{"compound": "La₃YSb₄", "space_group": "Cmmm", "system": "neutral V_Y defect, 32-atom cell", "method": "WC", "mean density of states in a window of roughly ±0.4 eV centred on EF [states/eV per atom]": 0.459}
{"compound": "Ti4BTe2", "space_group": "I4/m", "method": "DFT-LDA", "mean density of states in a window of roughly ±0.4 eV centred on EF [states/eV per atom]": 0.889}
{"compound": "BaSrPdAg3Ga4", "space_group": "I212121", "method": "MS0", "mean density of states in a window of roughly ±0.4 eV centred on EF [states/eV per atom]": 0.509}
{"compound": "CrPd₁₄Te", "space_group": "P4/mmm", "system": "neutral V_Pd defect (site 5 of 5), 32-atom cell", "method": "SOGGA", "mean density of states in a window of roughly ±0.4 eV centred on EF [states/eV per atom]": 1.217, "electron spin polarization in an energy window around EF [%]": 18.71, "total magnetization of the cell [μB]": 5.194, "maximum local spin moment [μB]": 2.967}
{"compound": "Mo₂GaC MAX phase", "space_group": "P6₃/mmc", "system": "Zn_Ga defect, 1 in 8", "method": "vdW-DF3-opt2", "mean density of states in a window of roughly ±0.4 eV centred on EF [states/eV per atom]": 0.587}
{"compound": "Rb₆AsBi", "space_group": "P6̄m2", "method": "GGA-PBEsol", "mean density of states in a window of roughly ±0.4 eV centred on EF [states/eV per atom]": 0.816}
{"compound": "SrLaCu₂As₂", "space_group": "P3̄m1", "system": "Ba_Sr defect, 1 in 4", "method": "SG4", "mean density of states in a window of roughly ±0.4 eV centred on EF [states/eV per atom]": 0.401}
{"compound": "Ir₃InAl₂", "space_group": "P4/mmm", "method": "WC", "remark": "doubtful", "mean density of states in a window of roughly ±0.4 eV centred on EF [states/eV per atom]": 0.254}
{"compound": "Ni₅ZnP", "space_group": "P4/mmm", "system": "Te_P defect, 1 in 4", "method": "v2-sregTM", "mean density of states in a window of roughly ±0.4 eV centred on EF [states/eV per atom]": 0.898}
{"compound": "MgZnSn", "space_group": "Cmc2₁", "system": "In_Zn defect, 1 in 8", "method": "r2SCAN meta-GGA", "mean density of states in a window of roughly ±0.4 eV centred on EF [states/eV per atom]": 0.263}
{"compound": "MgLa2MnC", "space_group": "P4/mmm", "system": "N substituting for C, 1 in 6", "method": "GGA-PBEsol", "mean density of states in a window of roughly ±0.4 eV centred on EF [states/eV per atom]": 0.811, "electron spin polarization in an energy window around EF [%]": -28.44, "total magnetization of the cell [μB]": 7.865, "maximum local spin moment [μB]": 1.840}
{"compound": "AuAl₇", "space_group": "Fm3̄m", "method": "HSE12s+SOC", "remark": "doubtful", "mean density of states in a window of roughly ±0.4 eV centred on EF [states/eV per atom]": 0.309}
{"compound": "Ti₂V₁₃W₁₂", "space_group": "Cm", "system": "far pair", "method": "r2SCAN meta-GGA", "mean density of states in a window of roughly ±0.4 eV centred on EF [states/eV per atom]": 1.058}
{"compound": "Pd₇Pb₈", "space_group": "P2/m", "method": "GGA-PBEsol", "mean density of states in a window of roughly ±0.4 eV centred on EF [states/eV per atom]": 0.484}
{"compound": "AgSbSe₃", "space_group": "C2/m", "system": "neutral Se_Ag defect, 30-atom cell", "method": "HSEsol", "mean density of states in a window of roughly ±0.4 eV centred on EF [states/eV per atom]": 0.349}
{"compound": "TaMo₃Se₈", "space_group": "Pmm2", "system": "P_Se defect (site 3 of 4), 1 in 16", "method": "rVV10", "remark": "doubtful: the cells may differ in a second way, such as a distortion that only some of them made, so their differences needn't come from the stated change", "mean density of states in a window of roughly ±0.4 eV centred on EF [states/eV per atom]": 0.464}